First-principles data

Pm-3m VRh3(110) on F-43m YPtSb(110) was studied in r²SCAN+rVV10, where its shortest distance across equals 2.59 Å and its interface dipole equals 0.605 eV.
Fm-3m Al(100) on Cmcm InBr(010), fit 2 was studied in r²SCAN+rVV10, where its shortest distance across equals 3.03 Å and its interface dipole equals 0.291 eV.
Pm-3m TiRu(110) on Pmn21 Cu2MgSiSe4(010) was studied in r²SCAN+rVV10, where its shortest distance across equals 2.28 Å and its interface dipole equals -0.0873 eV.
Within r²SCAN+rVV10, Im-3m Mo(100) on Fm-3m SrO(100) is found to have a shortest distance across of 2.23 Å and an interface dipole of 3.02 eV.
ScAs(100) deposited on BiFeO3(11-20) was studied in r²SCAN+rVV10, where its shortest distance across equals 2.01 Å and its interface dipole equals 0.0441 eV.
MgGeP2(100) deposited on AlP(100), coincidence cell 2 was studied in r²SCAN+rVV10, where its shortest distance across equals 2.35 Å.
MoP(10-11) deposited on LiTaO3(11-20) was studied in r²SCAN+rVV10, where its shortest distance across equals 2.04 Å and its interface dipole equals -0.462 eV.
P63/mmc Os(0001) on C2/c SrSiO3(10-1) was studied in r²SCAN+rVV10, where its shortest distance across equals 2.05 Å and its interface dipole equals 1.19 eV.
Ag2F(10-10) deposited on InGaP2(100) [zincblende (110)] was studied in r²SCAN+rVV10, where its shortest distance across equals 2.16 Å and its interface dipole equals 0.0764 eV.
Ag(110) deposited on BP(110), coincidence cell 2 was studied in r²SCAN+rVV10, where its shortest distance across equals 2.41 Å and its interface dipole equals -1.07 eV.
Within r²SCAN+rVV10, Cu(100) deposited on Ba3Nb2O8(01-12), coincidence cell 3 is found to have a shortest distance across of 2.00 Å and an interface dipole of 1.93 eV.
NbRh3(110) deposited on ZrSe3(001) was studied in r²SCAN+rVV10, where its shortest distance across equals 2.47 Å and its interface dipole equals -0.447 eV.